First-principles data

1. baddeleyite-type HfO2, C incorporated on the O sublattice, O site in a shell of 4 Hf, mean radius 2.20 Å, charge states -1 and -2 with net moments of 1 μB and 0 μB respectively: DD-r2SCAN (remark: one charge is never the lowest (negative U)) ε(−1/−2) − Ev 3.52 eV, Ec − ε(−1/−2) 3.06 eV
2. tetragonal PbTiO3 (space group P4mm), As on Pb's site: r2SCAN with HSE06 band edges + a polaron self-interaction correction (remark: the host's gap is unsure; this method missed its lab check) ε(+1/0) − Ev 2.86 eV, Ec − ε(+1/0) 0.20 eV
3. Ga1 N1, interstitial Ni atom, total spin moment of 1 μB in the +1 charge state and 0 μB in the 0 charge state: r²SCAN (remark: this method missed its lab check) ε(+1/0) − Ev 1.47 eV, Ec − ε(+1/0) 0.89 eV
4. Y3Al5O12 garnet, interstitial Si atom: DD-RSH-CAM (remark: a lower state may be missing; the host's gap may be too wide; this method missed its lab check) ε(+4/+2) − Ev 5.08 eV, Ec − ε(+4/+2) 3.01 eV, ε(+2/0) − Ev 6.37 eV, Ec − ε(+2/0) 1.72 eV
5. sapphire (Al2O3), interstitial Ir atom, total magnetic moment 1 μB for q = 0 and 0 μB for q = -1, metastable configuration at q = 0: HISS (remark: one charge is never the lowest (negative U); this method missed its lab check) ε(0/−1) − Ev 5.94 eV, Ec − ε(0/−1) 3.50 eV
6. ferroelectric LiTaO3, Al incorporated on the Ta sublattice: r2SCAN with HSE06 band edges (remark: a charge may not be stable; the host's gap is unsure; the carriers probably lie mostly on the host's atoms) ε(+3/+2) − Ev 0.97 eV, Ec − ε(+3/+2) 4.46 eV, ε(+2/+1) − Ev 1.12 eV, Ec − ε(+2/+1) 4.31 eV
7. wurtzite ZnO (space group P63mc), interstitial Mo: DD-RSH-CAM (remark: a lower state may be missing; the guest may have taken a host atom's site; less sure for a partly filled d or f shell; an unsure finite-size correction; the host's gap may be too wide; this method missed its lab check) ε(+6/+5) − Ev 0.96 eV, Ec − ε(+6/+5) 2.98 eV
8. monoclinic Ga1 In1 O4 Zn1 (space group P2/m), pair made of N incorporated on the O sublattice and N incorporated on the O sublattice, ordered cations, ground-state configuration in each charge state: r²SCAN (remark: the spin is unsure; its two charges lie on unlike sites or axes; not checked against measurements) ε(+2/+1) − Ev 1.02 eV, linear pressure coefficient of ε(+2/+1) − E_VBM -54 meV/GPa, pressure derivative of the (+2/+1) level depth below the conduction-band minimum 74 meV/GPa
9. vacancy of Pd in free-standing monolayer PdS2 (pentagonal): r2SCAN+rVV10 (remark: such values missed their lab check) ε(+1/0) − Ev -0.31 eV, Ec − ε(+1/0) 1.74 eV, charge-state transition energy E(+1/0) on the absolute vacuum scale -6.06 eV, ε(0/−1) − Ev 0.81 eV, Ec − ε(0/−1) 0.62 eV, charge-state transition energy E(0/-1) on the absolute vacuum scale -4.94 eV
10. β-Si3N4, Hf incorporated on the Si sublattice, lowest formation energy configuration for each q: DD-r2SCAN (remark: not checked against measurements) ε(0/−1) − Ev 5.33 eV, linear pressure coefficient of ε(0/-1) − E_VBM 9 meV/GPa, pressure derivative of the (0/-1) level depth below the conduction-band minimum 5 meV/GPa
11. zinc-blende InAs (space group F-43m), interstitial Si: HSE06 + a hydrogenic model with r2SCAN's band mass (remark: a lower state may be missing; spin-orbit coupling matters here, and is left out; this method missed its lab check) ε(+2/+1) − Ev 0.42 eV, Ec − ε(+2/+1) 0.01 eV, ε(+1/0) − Ev 0.43 eV, Ec − ε(+1/0) 0.00 eV
12. B-Ta2O5, interstitial Mo atom: DD-RSH-CAM (remark: a lower state may be missing; less sure for a partly filled d or f shell; this method missed its lab check) ε(+5/+4) − Ev 2.66 eV, Ec − ε(+5/+4) 3.00 eV, ε(+4/+3) − Ev 3.12 eV, Ec − ε(+4/+3) 2.53 eV
13. cubic ordered In0.75Al0.25As (space group P-43m), interstitial C atom, atomically ordered alloy: HSE (remark: a charge may not be stable; a lower state may be missing; spin-orbit coupling matters here, and is left out; this method missed its lab check) ε(+2/+1) − Ev 0.10 eV, Ec − ε(+2/+1) 0.94 eV
14. vanadium substitutional V_Zr in free-standing ML 1T-ZrS2: dielectric-dependent range-separated hybrid r2SCAN (remark: one charge is never the lowest in HSE06 (negative U); such values missed their lab check) ε(+2/+1) − Ev 0.72 eV, Ec − ε(+2/+1) 2.14 eV, charge-state transition energy E(+2/+1) on the absolute vacuum scale -6.79 eV
15. I_Se in free-standing monolayer 2H-MoSe2: HSE (remark: such values missed their lab check) ε(+1/0) − Ev 1.16 eV, Ec − ε(+1/0) 0.82 eV, charge-state transition energy E(+1/0) on the absolute vacuum scale -4.57 eV
16. an adatom of Ru on free-standing monolayer 2H-MoTe2: rev-vdW-DF2 (remark: the same atoms are lower as another defect; such values missed their lab check) ε(+1/0) − Ev 0.04 eV, Ec − ε(+1/0) 1.07 eV, charge-state transition energy E(+1/0) on the absolute vacuum scale -5.04 eV, ε(0/−1) − Ev 0.89 eV, Ec − ε(0/−1) 0.22 eV, charge-state transition energy E(0/-1) on the absolute vacuum scale -4.19 eV